Computed values

We ran r²SCAN on LuHfC2 (space group R-3m) and found that its volume is 13.4 A^3/atom.
When Tl4BS3I (space group Cc) is calculated with r²SCAN, the ΔEf is -0.53 eV atom⁻¹.
We ran r²SCAN+rVV10 on CaSiH6 (space group F-43m) and found that its magnetization M is 0.00 μ_B/atom.
When Sr2AuSi3 (space group Fmmm) is calculated with r²SCAN, the density is 5.36 g cm⁻³, the decomposition energy ΔEd (compound minus competing phases) is -79 meV per atom, the cohesive energy per atom is 4.19 eV atom⁻¹ and the N(EF) is 0.11 per eV per atom.
We ran HSE06 on LiBaIrH6 (space group F-43m) and found that its calculated min. direct gap is 4.01 eV.
When HfMo3N4 (space group P-3m1) is calculated with GGA-PBE, the volume is 10.5 A^3/atom.
We ran r²SCAN+rVV10 on β-Li3TaO4 (space group C2/c) and found that its density is 6.00 g cm⁻³, its decomposition energy ΔEd (compound minus competing phases) is -29 meV per atom and its cohesive energy per atom is 5.82 eV atom⁻¹.
We ran G₀W₀@r²SCAN on monoclinic RbTaO3 (space group C2/m) and found that its minimum direct gap from r²SCAN-based G₀W₀ is 5.93 eV and its G₀W₀/r²SCAN gap difference Eg(direct) − Eg(fundamental) is 0.08 eV.